Calculated properties

Compound & Space group & Theory & Result \\
\hline
Sc$_2$GeTe & #160 & r²SCAN & average volume per atom 23.6 Å^3/atom \\
AgCr$_2$O$_6$ & #2 & r²SCAN+U & convex hull distance ΔE$_{hull}$ 77 meV/atom; calculated density 3.80 g cm⁻³ \\
BaMg(SO$_4$)$_2$ & #148 & r²SCAN & pressure coefficient of the band gap dE_g/dP 105 meV/GPa; calculated dE_g/d ln V -5.90 eV; calculated change in the smallest direct energy gap per unit volumetric strain -5.47 eV; incompressibility K 56.3 GPa \\
PdCrSbO$_6$ & #102 & r²SCAN+U & Néel point 11 K; mean-field critical temperature 16 K; Curie-Weiss temperature θ$_{CW}$ -21 K; magnon bandwidth 3.4 meV; max. magnon speed 1.3 km/s \\
MnZn$_6$Ga$_2$ & #12 & r²SCAN & g(E$_F$) 0.26 per eV per atom \\
RbK2TiBr6 & P1, No. 1 & HSE & max abs(m) in Ti atomic spheres 0.88 μ_B \\
Ac4RhO7 & C2/m & r²SCAN & average volume per atom 17.0 Å^3/atom \\
AgAu$_5$Ga$_2$ & #71 & r²SCAN & intensity reflection coefficient at 450 nm 61 %; intensity reflection coefficient at 550 nm 70 %; intensity reflection coefficient at 633 nm 77 %; intensity reflection coefficient at 650 nm 78 % \\
NbRhGe & #216 & r²SCAN & Nb–Rh nearest-neighbor distance 2.57 Å; Rh–Ge nearest-neighbor distance 2.57 Å \\
GdPt2Sn & P63/mmc & r²SCAN & intensity reflection coefficient at 450 nm 37 %; intensity reflection coefficient at 550 nm 39 %; intensity reflection coefficient at 633 nm 48 %; intensity reflection coefficient at 650 nm 51 % \\
La$_2$NiGaSi$_2$ & #44 & r²SCAN & average atomic basin volume of lanthanum from Bader analysis 22.2 Å³; average atomic basin volume of nickel from Bader analysis 17.9 Å³; average atomic basin volume of gallium from Bader analysis 21.2 Å³; average atomic basin volume of silicon from Bader analysis 22.8 Å³ \\
NaAsTeO$_5$ & #2 & r²SCAN & absolute value of eQV_zz/h at the arsenic nucleus 66.8 MHz; position of the highest-frequency peak in the arsenic NQR spectrum 33.7 MHz; electric field gradient (EFG) V$_{zz}$ at tellurium nuclei -52.6 ×10²¹ V/m²; (V$_{xx}$ − V$_{yy}$)/V$_{zz}$ at the Te site 0.19 \\
Gd2PdSi3 & P6/mmm & r²SCAN & unscreened plasma frequency 3.07 eV; RMS Fermi velocity 4.41 ×10⁵ m/s; ρλ 24.1 ×10⁻¹⁶ Ω m²; plasma frequency along the direction where it is lowest 3.04 eV; ω$_p$,max 3.13 eV; ρ$_{0λ}$ along the best axis 22.2 ×10⁻¹⁶ Ω m² \\
Ba$_2$SnBi$_2$ & #36 & r²SCAN+rVV10 & average volume per atom 39.6 Å^3/atom \\
URhSi & #62 & r²SCAN & Rh–Si nearest-neighbor distance 2.47 Å; U–Rh nearest-neighbor distance 2.93 Å \\
Zr$_3$Au$_2$Al & #123 & r²SCAN & abs. cross section per particle volume (small sphere in water, 400–700 nm) 20 μm²/μm³; abs. cross section per particle volume (small sphere in water, 700–1350 nm) 5.2 μm²/μm³ \\